DFT results

According to r2SCAN+U, BaNiNpO6 (C2) (at 300 K) has a cutoff frequency for 50% of the phonon heat transport in 100 nm grains of 54 cm⁻¹ and a cutoff frequency for 90% of the phonon heat transport in 100 nm grains of 253 cm⁻¹.

At the r2SCAN+U level, Ni2La2O5 (No. 84) (T/K = 300) shows a cutoff frequency for 50% of the phonon heat transport in 100 nm grains of 89 cm⁻¹ and a cutoff frequency for 90% of the phonon heat transport in 100 nm grains of 318 cm⁻¹.

According to r²SCAN, ScBiS3 (No. 161) (T/K = 300) has a cutoff frequency for 50% of the phonon heat transport in 100 nm grains of 42 cm⁻¹ and a cutoff frequency for 90% of the phonon heat transport in 100 nm grains of 182 cm⁻¹.

At the r²SCAN level, Al2CS (P-4m2) (at 300 K) shows a cutoff frequency for 50% of the phonon heat transport in 100 nm grains of 191 cm⁻¹ and a cutoff frequency for 90% of the phonon heat transport in 100 nm grains of 316 cm⁻¹.

At the r2SCAN+rVV10 level, BiAl2P (No. 122) (T/K = 600) shows a cutoff frequency for 50% of the phonon heat transport in 100 nm grains of 49 cm⁻¹ and a cutoff frequency for 90% of the phonon heat transport in 100 nm grains of 167 cm⁻¹.

According to r2SCAN+U, Ti3Na2Cl8 (No. 12) (T/K = 300) has a cutoff frequency for 50% of the phonon heat transport in 100 nm grains of 49 cm⁻¹ and a cutoff frequency for 90% of the phonon heat transport in 100 nm grains of 134 cm⁻¹.

According to r²SCAN, α-antimony dioxide (T/K = 600) has a cutoff frequency for 50% of the phonon heat transport in 100 nm grains of 71 cm⁻¹ and a cutoff frequency for 90% of the phonon heat transport in 100 nm grains of 285 cm⁻¹.

At the r²SCAN level, SnSr6O8 (No. 225) (T/K = 600) shows a cutoff frequency for 50% of the phonon heat transport in 100 nm grains of 68 cm⁻¹ and a cutoff frequency for 90% of the phonon heat transport in 100 nm grains of 195 cm⁻¹.

At the r²SCAN level, Sc2La2BaO7 (No. 136) (T/K = 300) shows a cutoff frequency for 50% of the phonon heat transport in 100 nm grains of 60 cm⁻¹ and a cutoff frequency for 90% of the phonon heat transport in 100 nm grains of 325 cm⁻¹.

At the r²SCAN level, trisodium hexachlororhodate (No. 163) (T/K = 300) shows a cutoff frequency for 50% of the phonon heat transport in 100 nm grains of 33 cm⁻¹ and a cutoff frequency for 90% of the phonon heat transport in 100 nm grains of 125 cm⁻¹.

At the r²SCAN level, RhScMgO4 (No. 74) (T/K = 300) shows a cutoff frequency for 50% of the phonon heat transport in 100 nm grains of 113 cm⁻¹ and a cutoff frequency for 90% of the phonon heat transport in 100 nm grains of 242 cm⁻¹.

According to r2SCAN+U, UCr2O6 (No. 162) (T/K = 300) has a cutoff frequency for 50% of the phonon heat transport in 100 nm grains of 110 cm⁻¹ and a cutoff frequency for 90% of the phonon heat transport in 100 nm grains of 298 cm⁻¹.

At the r²SCAN level, Ti3Pt4Bi2Sb2 (I-42m) (at 600 K) shows a cutoff frequency for 50% of the phonon heat transport in 100 nm grains of 46 cm⁻¹ and a cutoff frequency for 90% of the phonon heat transport in 100 nm grains of 92 cm⁻¹.

According to r2SCAN+U, TiCr2O5 (No. 63) (T/K = 600) has a cutoff frequency for 50% of the phonon heat transport in 100 nm grains of 129 cm⁻¹ and a cutoff frequency for 90% of the phonon heat transport in 100 nm grains of 333 cm⁻¹.

At the r2SCAN+rVV10 level, rhombohedral yttrium oxide chloride (T/K = 300) shows a cutoff frequency for 50% of the phonon heat transport in 100 nm grains of 98 cm⁻¹ and a cutoff frequency for 90% of the phonon heat transport in 100 nm grains of 179 cm⁻¹.

According to r2SCAN+U, VSbP2O8 (No. 11) (T/K = 300) has a cutoff frequency for 50% of the phonon heat transport in 100 nm grains of 67 cm⁻¹ and a cutoff frequency for 90% of the phonon heat transport in 100 nm grains of 260 cm⁻¹.